DFT results

[r²SCAN+rVV10 on rescaled r²SCAN geometries] tungsten mononitride (Pm3̄m, No. 221), interstitial boron atom, lowest-energy site, B coordinated by 6 W, relative to α-rhombohedral B (remark: not checked against measurements): dissolution energy neglecting zero-point vibrations = -0.29 eV
[rev-vdW-DF2] bare Cu(111), band of the Mo-O stretch of O bonded to Mo (one mode per cell) at the reacting site after the step MoOCl4 → MoOCl3* + Cl*, 0.9 nm² cell (remark: not checked against measurements; the product may have lower forms): IR band intensity per simulation cell (electric field along the surface normal) = 22 km/mol
[hybrid DFT (HSE06)] beta-carborundum, beryllium-on-silicon substitution, net spin moment: 2 μB for charge 0, 1 μB for charge -1 (remark: the spin is unsure): E(0/-) - E_VBM = 0.44 eV, E_CBM - E(0/-) = 1.79 eV [measured: SiC (6H, P63mc): defect level above the valence band = 320 meV (for Be, 280 to 420 K, acceptor, photoluminescence); SiC (phase not stated): defect level above the valence band = 0.42 eV (for Be, acceptor, simplified-model analysis, Hall measurements)]
[r²SCAN+rVV10] La/V-codoped HfO₂ in the antipolar Pbca phase, 3.12 cation% La and 3.12 cation% V, zero stress, one Hf₃₀LaVO₆₄ special quasirandom structure (SQS): effective number of nearest neighbors of La = 6.8, average first-shell bond length of La = 2.367 Å, effective number of nearest neighbors of Hf = 6.8, average first-shell bond length of Hf = 2.133 Å, effective number of nearest neighbors of V = 5.0, average first-shell bond length of V = 1.907 Å
[DFT (r2SCAN)] heavily doped GaSb (F-43m) with 3.12% substitution of Ga by Ca ([Ca] = 5.5×10²⁰ cm⁻³), periodic charge-neutral dopants, lattice of the undoped crystal from vdW-corrected r2SCAN (rVV10), site point group 3m, no spin-orbit coupling (remark: the same calculation in HSE06 missed its lab check; another form is close in energy, and other methods may prefer it): Burstein–Moss shift of the undoped host at the same hole concentration in the rigid-band approximation = 0.487 eV, hole optical mass from rigid-band filling of the pure host to the same carrier concentration = 0.320 m0, rigid-band unscreened plasma energy of the pristine host at equal hole density = 1.54 eV
[r²SCAN ΔSCF on r²SCAN+rVV10 geometries] clean (101̄0) surface of AlN, surface Al atom (bonded to 3 N, and to Cl of the adsorbate; level with the adsorbate-free surface's top heavy atom; one of 2 alike) beside reacted Si2Cl6 (split into Cl4Si2 (on Al and N) and 2 × Cl (on Al)), θ = 1.08 nm⁻² (remark: its lab check passed, but had no case like this; its calibration, in a metal, may not carry over; other products may be lower): Al 2p3/2 BE (vs. E_vac of the adsorbate-free surface, one-point calibration to experiment) = 79.26 eV
[r²SCAN on HSE06 geometries] hafnium zirconate (Pc, No. 7), complex of a gallium-on-hafnium substitution and a nitrogen-on-oxygen substitution, spin-1/2 center of approximate C1 symmetry in the +1 charge state, on the O site bonded to 2 Hf and 1 Zr (mean bond length 2.11 Å), polar o-phase, Hf and Zr ordered on alternate (001) planes: total net spin on gallium atoms = -0.01 electrons, total net spin on hafnium atoms = 0.01 electrons, total net spin on nitrogen atoms = 0.78 electrons, total net spin on oxygen atoms = 0.21 electrons, total net spin on zirconium atoms = 0.00 electrons
[RPBE on r²SCAN geometries] adsorbate-free monoclinic HfO₂(1̄11), one impact of a neutral 5 eV H atom, incidence along the surface normal, lateral distance 0.80 Å to the O atom 1.2 Å below the top and 1.59 Å to the Hf atom 1.2 Å below the top, slab temperature 0 K (remark: not checked against measurements; one trajectory, not a mean; too near zero to tell its sign): ΔE_lasting = E(relaxed slab with H) + E(whatever left it, at rest) − E(untouched slab) − E(free H) = 0.41 eV